Computed values

r2SCAN ΔSCF on HSE06 geometries predicts that a Zn atom (bonded to 3 O at 1.92 to 2.04 Å and 1 S at 2.26 Å; bonded to the added S; 1.6 Å into the amorphous InGaZn4O7 from the interface) at an O vacancy with added S (charge 0; 0.1 Å into the amorphous Al2O3 from the interface) in a stack of a-Al2O3-coated a-InGaZn4O7 (remark: atoms' shifts narrowly missed their lab check; one small model of the interface; includes a wider rearrangement of the stack) has a ΔBE (Zn 2p, same atom, with defect minus without) of 0.04 eV.
PBEsol ΔSCF on r2SCAN geometries gives a vacancy of Se next to interstitial H in zinc-blende ZnSe (space group F-43m) (charge +1, atom: Zn with 3 Se at 2.37 Å, 3.0 Å from the defect) (remark: such values missed their lab check, which had only other elements) an E_B(Zn 2p) − E_B(Zn 2p, perfect crystal) of 0.83 eV.